r2SCAN predicts that ZrK$_{2}$Rb$_{2}$Po$_{4}$ (C2/c) has a ΔH$_{f}$ of -1.05 eV per atom.